| Formula | Theory | Remark | Result |
|---|---|---|---|
| free-standing 2H-WS₂ monolayer with Cd at the W site | r2SCAN+rVV10 | such values missed their lab check | transition level ε(1−/2−) measured from the VBM 2.23 eV; transition level ε(1−/2−) measured down from the CBM -0.25 eV; Fermi-level position of the -1/-2 charge-state transition, with the vacuum level as zero -3.72 eV |
| single zirconium atom on the (0001) face of magnesium | DFT-PBEsol | the same calculation in r2SCAN+rVV10 missed its lab check on metal adatoms | adsorption energy relative to the free atom (negative = bound) -3.252 eV |